Simulation summary

rev-vdW-DF2 predicts that Ni(CH2CHCH2) adsorbed on the Al(CH3)-precovered (6.4 nm⁻²), Al/Ni-terminated NiAl(110) surface (0.94 nm² cell) (remark: this method missed its lab check on clean surfaces; the layer rearranges into a higher form than its reference, and a lower one may exist) has a formation energy (against Ni(s), CH4(g) and H2(g)) of 3.27 eV and a change in adsorption energy from the clean surface (positive if weaker) of 0.27 eV. r²SCAN predicts that the N_O defect in a-In-Zn-O (In/Zn = 5/1) (at an O site originally bonded to Zn at 1.86 Å, Zn at 1.98 Å, In at 2.04 Å, Fermi level at the conduction band minimum, against ½N2 and ½O2) (remark: a learned potential made the glass; not checked against measurements, and a related check on crystals missed; one site in one model) has a formation energy (charge +1) of 4.67 eV.